Simulation summary

underdense amorphous InGaZnO₄ of density 4.75 g/cm³, 96 O atoms, sample 1, generated by quenching, no defect introduced by r²SCAN (remark: not checked against measurements; a learned potential made the glass) → site-averaged O 1s binding energy shift ΔE_B without final-state effects for the 11 atoms with a first coordination shell of 1 In and 2 Ga, relative to the overall O average 0.25 eV, mean initial-state O 1s BE shift from the all-site mean for the 18 sites with 1 In, 1 Ga and 1 Zn nearest neighbours -0.15 eV, mean initial-state O 1s BE shift from the all-site mean for the 6 sites with 1 In, 1 Ga and 2 Zn nearest neighbours 0.13 eV, site-averaged O 1s binding energy shift ΔE_B without final-state effects for the 5 atoms with a first coordination shell of 1 In and 2 Zn, relative to the overall O average -0.35 eV